Calculated properties

1. Fe6Pd2N (Fm-3m): r2SCAN volume 12.1 Å³ per atom
2. monoclinic MgVN2 (#13): r2SCAN volume 9.4 Å³ per atom
3. In3Al2N5 (Cmc21): r2SCAN volume 13.2 Å³ per atom
4. monoclinic Y2Ti3N6 (#12): r2SCAN volume 12.2 Å³ per atom
5. SiTeO5 (P21): r2SCAN+rVV10 volume 11.9 Å³ per atom
6. MgInO2 (P4/nmm): r2SCAN volume 14.0 Å³ per atom
7. triclinic Au2O3Se3S (#1): r2SCAN+rVV10 volume 19.4 Å³ per atom
8. orthorhombic CrMn2SiC (#63): r2SCAN volume 11.2 Å³ per atom